formula & space group & system & theory & remark & result \\
\hline
(100)-oriented MgNiP surface & P4/nmm, #129 & 5.6 Å slab & LDA & - & electronic density of states near the Fermi level (within about 0.2 eV) 0.631 states/eV per atom \\
MoCo3 & Pmmn & (100) surface, 4.0 Å film & optB88-vdW & - & electronic density of states near the Fermi level (within about 0.2 eV) 1.190 states/eV per atom; spin polarization near the Fermi level -39.21 %; maximum spin magnetic moment on a single atom 0.994 μ_B \\
(100)-oriented TaW$_{4}$Mo$_{4}$ surface & I4/mmm, #139 & 9.5 Å slab & r2SCAN+SOC & doubtful & electronic density of states near the Fermi level (within about 0.2 eV) 0.762 states/eV per atom \\
Ti2W2CN & I-4m2 & (100) surface, 6.3 Å film & optPBE-vdW & - & electronic density of states near the Fermi level (within about 0.2 eV) 0.704 states/eV per atom \\